| crystal | space group | case | functional | remark | result |
|---|---|---|---|---|---|
| CeTh3Fe4Si4(001) slab | P4mm | - | RPBE | on the Th side of (001), next to Si and Th | DFT-RPBE N2 dissociation barrier relative to the adsorbed molecule 0.61 eV; ETS for N2 dissociation in RPBE 0.34 eV |
| Fe3Co(100) slab | P4/mmm | - | RPBE | on the Fe side of (100), next to Fe | DFT-RPBE N2 dissociation barrier relative to the adsorbed molecule 1.32 eV; RPBE activation energy for N2 dissociation from the gas phase 1.02 eV; DFT-RPBE energy of side-by-side N2 dissociation products -0.06 eV; ETS for N2 dissociation in RPBE 1.02 eV |
| TiTa2WP4 | Pmm2 | (001) surface | RPBE | on the Ti side of (001), next to Ti | DFT-RPBE N2 dissociation barrier relative to the adsorbed molecule 1.05 eV; ETS for N2 dissociation in RPBE -0.44 eV; DFT-RPBE energy of side-by-side N2 dissociation products -1.89 eV |
| La2Ni2Al(011) slab | Immm | - | RPBE | on (011), nearest to Al and Ni | DFT-RPBE N2 dissociation barrier relative to the adsorbed molecule 0.32 eV; DFT-RPBE energy of side-by-side N2 dissociation products -1.96 eV |
| Sc2Ni2In(001) slab | I4_1/amd | - | RPBE | on the Sc side of (001), next to Ni and Sc | DFT-RPBE N2 dissociation barrier relative to the adsorbed molecule 0.96 eV; RPBE activation energy for N2 dissociation from the gas phase 0.01 eV; DFT-RPBE energy of side-by-side N2 dissociation products -1.54 eV; ETS for N2 dissociation in RPBE 0.01 eV |
| LaOs2Si | Cmcm | (010) surface | RPBE | on the La side of (010), next to La and Os | DFT-RPBE N2 dissociation barrier relative to the adsorbed molecule 0.58 eV; DFT-RPBE energy of side-by-side N2 dissociation products -1.37 eV |
| TiTa6WP8(001) slab | Cmm2 | - | RPBE | on the TiW side of (001), next to Ti and W | DFT-RPBE N2 dissociation barrier relative to the adsorbed molecule 1.21 eV; ETS for N2 dissociation in RPBE -0.34 eV; DFT-RPBE energy of side-by-side N2 dissociation products -1.99 eV |
| barringerite (Fe2P) | - | (11-21) face | RPBE | on the first side of (11−21), next to Fe | DFT-RPBE N2 dissociation barrier relative to the adsorbed molecule 2.25 eV; RPBE activation energy for N2 dissociation from the gas phase 1.74 eV; DFT-RPBE energy of side-by-side N2 dissociation products -0.16 eV; ETS for N2 dissociation in RPBE 1.74 eV |
| LiSm2Ni2(110) slab | P4/mbm | - | RPBE | on (110), next to Li, Ni and Sm | DFT-RPBE N2 dissociation barrier relative to the adsorbed molecule 0.73 eV |
| Ba32Ga12O(001) slab | P-1 | - | RPBE | on (001), next to Ba and Ga | DFT-RPBE N2 dissociation barrier relative to the adsorbed molecule 1.09 eV; RPBE activation energy for N2 dissociation from the gas phase 0.16 eV; DFT-RPBE energy of side-by-side N2 dissociation products -1.51 eV |
| Fe23B6(010) slab | Cmmm | - | RPBE | on the first side of (010), next to Fe | DFT-RPBE N2 dissociation barrier relative to the adsorbed molecule 1.20 eV; RPBE activation energy for N2 dissociation from the gas phase 0.98 eV; DFT-RPBE energy of side-by-side N2 dissociation products -1.54 eV; ETS for N2 dissociation in RPBE 0.98 eV |
| Sc3Ru4Bi(110) slab | Im-3m | - | RPBE | on the ScRu side of (110), next to Ru and Sc | DFT-RPBE N2 dissociation barrier relative to the adsorbed molecule 1.45 eV; ETS for N2 dissociation in RPBE 0.08 eV; DFT-RPBE energy of side-by-side N2 dissociation products -0.70 eV |
| LuRhAl(101) slab | Pnma | - | RPBE | on (101), next to Al and Lu | DFT-RPBE N2 dissociation barrier relative to the adsorbed molecule 1.22 eV; RPBE activation energy for N2 dissociation from the gas phase 1.00 eV; ETS for N2 dissociation in RPBE 1 eV |
| Eu3Pt2(10-11) slab | R-3 | - | RPBE | on (10−11), nearest to Eu and Pt | DFT-RPBE N2 dissociation barrier relative to the adsorbed molecule 1.86 eV; RPBE activation energy for N2 dissociation from the gas phase 1.51 eV; DFT-RPBE energy of side-by-side N2 dissociation products 0.19 eV; ETS for N2 dissociation in RPBE 1.51 eV |
| YCoAl(101) slab | Pnma | - | RPBE | on (101), next to Co and Y | DFT-RPBE N2 dissociation barrier relative to the adsorbed molecule 1.01 eV; ETS for N2 dissociation in RPBE -0.07 eV; DFT-RPBE energy of side-by-side N2 dissociation products -0.79 eV |
| Ta2ReB2(001) slab | Pmmn | - | RPBE | on (001), next to B and Ta | DFT-RPBE N2 dissociation barrier relative to the adsorbed molecule 0.49 eV; DFT-RPBE energy of side-by-side N2 dissociation products -3.74 eV |